DFT results

GaRhSr in P4/nmm / HSE (remark: without LO-TO splitting) / top zone-centre optical mode: 233 cm⁻¹
As3GaIn3Sb in Cm / r²SCAN (remark: without LO-TO splitting) / top zone-centre optical mode: 243 cm⁻¹
HO2Ta in R3m / r2SCAN+D3(BJ) (remark: without LO-TO splitting) / top zone-centre optical mode: 2194 cm⁻¹
BrCl3KNa2Tl in Pm, (001) biaxial strain, ε∥ = +3%, ε⊥ = 0 / GGA-PBEsol (remark: without LO-TO splitting) / top zone-centre optical mode: 155 cm⁻¹